Computed values

When C15H14N2O2S in P-1 is calculated with r²SCAN+rVV10, the hole mass (at 30° from [10−1]) is 6.5 m_e, the hole mass (at 20° from [101]) is 17 m_e and the hole mass (at 14° from b) is 22 m_e.